{"compound": "LuO2", "space_group": "C2/m", "method": "HSE06+BSE", "remark": "doubtful", "binding energy of the lowest zero-momentum exciton [eV]": 1.985, "lowest dipole-allowed exciton energy [eV]": 3.957, "refractive index n at 589 nm with electron-hole interaction": 1.997}
{"compound": "TeO2", "space_group": "Fdd2", "method": "HSE06+BSE", "binding energy of the lowest zero-momentum exciton [eV]": 0.572, "lowest dipole-allowed exciton energy [eV]": 4.567, "refractive index n at 589 nm with electron-hole interaction": 2.335, "measured": "TeO2 (P41212): refractive index = 2.325 (mean index)"}
{"compound": "YFCl2", "space_group": "P6_3/mmc", "system": "in the unit cell of YFBr2", "method": "HSE06+BSE", "binding energy of the lowest zero-momentum exciton [eV]": 1.370, "lowest dipole-allowed exciton energy [eV]": 4.997, "refractive index n at 589 nm with electron-hole interaction": 1.797}
{"compound": "Ca4N2ClI", "space_group": "P-6m2", "system": "under uniaxial strain of -1% in the [11-20] direction", "method": "G0W0+BSE", "binding energy of the lowest zero-momentum exciton [eV]": 0.656, "lowest dipole-allowed exciton energy [eV]": 3.324, "refractive index n at 589 nm with electron-hole interaction": 2.313}